* L12 HfIr3: DFT (r2SCAN) (remark: not checked against measurements) ρ₀λ product (constant mean free path approximation) 8.44 ×10⁻¹⁶ Ω m²
* orthorhombic TiIrSi (titanium iridium silicide) (space group Pnma, orthorhombic), r²SCAN geometry, b < a < c setting: LAK product of bulk resistivity and electron mean free path for current along a, with constant mean free path 23.5 ×10⁻¹⁶ Ω m², product of bulk resistivity and electron mean free path for current along b, with constant mean free path 16.9 ×10⁻¹⁶ Ω m², ρ₀λ product along c (constant mean free path approximation) 15.2 ×10⁻¹⁶ Ω m², ρλ (constant λ, from direction-averaged σ) 17.9 ×10⁻¹⁶ Ω m²